CaPbHgO2Cl2 (Cm, no. 8) by HSE06 → atomic volume 21.1 Å^3/atom